HSE gives Br substituting for Te (site 6 of 7) in CdHg6Te7 (Cm) (1 in 21) (remark: doubtful) a substitution energy of 0.09 eV.